Simulation summary

We ran r2SCAN+U on mcbirneyite (copper(II) orthovanadate) and found that its volumetric swelling on lithium uptake is 10.3 %, its V_avg for Li intercalation is 2.97 V, its E_hull of the Li-filled phase (that phase excluded from the hull) is 34 meV per atom, its lithium uptake in atoms per formula unit is 2 and its mean lithium binding energy at interstitial sites is 2.97 eV.